the reaction Ir(MeCp)(cod)* → Ir(cyclo[CCH2CH2CHCHCH2CH2CH])(MeCp)* + H* on Ir(100) (cod: 1,5-cyclooctadiene) was studied in RPBE//rev-vdW-DF2, where its activation energy (E$_{a}$) relative to the adsorbed reactant state equals 0.94 eV and its apparent activation energy relative to the gas-phase reactant equals 1.04 eV.
An O atom (bonded to 1 In and 2 Ga at 1.83 to 2.34 Å) in In-Ga-O in the amorphous phase (In:Ga at. ratio 1:5) (quenched sample no. 3, free of defects) was studied in LAK on r2SCAN geometries (remark: such values missed their lab check; a learned potential made the glass), where its ¹⁷O quadrupole coupling C_Q (eQV_zz/h) equals 5.35 MHz.
transport of a substitutional Mg atom with an accompanying vacancy on the Al sublattice along the Σ3 (112)[1$\bar{1}$0] symmetric tilt grain boundary of CsCl-prototype IrAl was studied in PBEsol (remark: not checked against measurements), where its segregation energy referenced to the identical defect in bulk IrAl (negative values favor segregation) equals 0.28 eV.
Within DD-r2SCAN, a B substitutional on Si next to a C substitutional on N in beta-trisilicon tetranitride (P6$_{3}$/m) (3-fold Si-coordinated N site, mean distance 1.74 Å, total magnetic moment 1 μB for q = -1 and 0 μB for q = -2, metastable configuration for q = -1) (remark: the pair isn't bound at some charges; such values missed their lab check) is found to have a photon energy of vertical emission on electron capture at charge -1, if radiative of 2.38 eV, a vertical defect-to-conduction-band transition energy, initial charge -2 of 4.02 eV, a vertical transition energy for radiative hole capture, initial charge state -2 of 2.93 eV and a vertical optical transition energy for hole ionization at q = -1 of 4.57 eV.
SiO$_{2}$ (silicon(IV) oxide) (P4$_{1}$2$_{1}$2) (α-cristobalite type, uniaxial-stress tension in the [110] direction, remaining stresses relaxed) was studied in RPBE (remark: past the peak, where the crystal may have given way; past the first instability in r2SCAN), where its true tensile stress σ at ε = 50% equals 41.7 GPa.
Within HISS, a vanadium substitutional on Ge in rutile germanium(IV) oxide (P4$_{2}$/mnm) (overall spin moment 0 μB when the defect charge is +1, 1 μB when it is 0) (remark: such values missed their lab check) is found to have an E$_{rel}$ (q = +1, from the q = 0 geometry) of 0.96 eV, a dimensionless Huang–Rhys coupling constant S for the defect relaxing in charge state +1 from its charge 0 geometry of 22, an effective phonon energy ħΩ in charge state +1, along the +1/0 configuration coordinate of 36 meV, an E$_{rel}$ (q = 0, from the q = +1 geometry) of 1.33 eV, a dimensionless Huang–Rhys coupling constant S for the defect relaxing in charge state 0 from its charge +1 geometry of 29 and an effective phonon energy ħΩ in charge state 0, along the +1/0 configuration coordinate of 39 meV.
A S substitutional on O next to an Y substitutional on Hf in monoclinic hafnium(IV) oxide (P2$_{1}$/c) (charge 0, spin 1/2, on the O site with 3 Hf at a mean 2.08 Å, about C1 symmetry, nucleus: O with 3 Hf at 2.06 to 2.24 Å and 1 S at 2.35 Å, 2.35 Å from the atom with the most spin) was studied in DD-PBE0 on HSE06 geometries (remark: this charge is never the stable one), where its isotropic hyperfine parameter a for ¹⁷O equals -52.3 MHz, its ¹⁷O dipolar hyperfine coupling T (A∥ = a$_{iso}$ + 2T) equals -46.6 MHz, its ¹⁷O C$_{Q}$ equals -3.15 MHz and its spin density integrated over the atom's Voronoi cell equals 0.277 electrons.
Within RPBE//rev-vdW-DF2, CF$_{2}$C(OH)CHC(CF$_{3}$)OH(ads) → CF$_{3}$C(O)CHC(CF$_{2}$)OH(ads) + H(ads) on Al/Cu-terminated η2-CuAl(001) in the b < c < a axis setting is found to have an activation energy (E$_{a}$) relative to the adsorbed reactant state of 0.83 eV and an apparent activation energy relative to the gas-phase reactant of 0.03 eV.